DFT results

Formula & Case & Method & Remark & Result \\
\hline
acetylacetone (enol) adsorbed on fluorinated anatase TiO2(001), with 4.7 terminal F per nm² & coverage 0.78 per nm², intact & r²SCAN+rVV10 & the real surface's reconstruction is left out & shortest bond length between an O atom of the adsorbate and an Ti atom of the surface 2.00 Å; largest change in oxygen-hydrogen bond length on adsorption -0.048 Å; largest change in carbon-oxygen bond length on adsorption 0.037 Å; largest-magnitude change in C-C bond length on adsorption (signed) -0.027 Å \\
OH adsorbed on bare tetragonal SrTiO3(001), TiO2-ended & coverage 0.83 per nm², intact & r²SCAN+rVV10 & a self-trapped state could be lower; the gap nearly closes, so it's sensitive to the cell and method; the real surface's reconstruction is left out & shortest bond length between an O atom of the adsorbate and an Ti atom of the surface 1.81 Å; largest change in oxygen-hydrogen bond length on adsorption -0.013 Å \\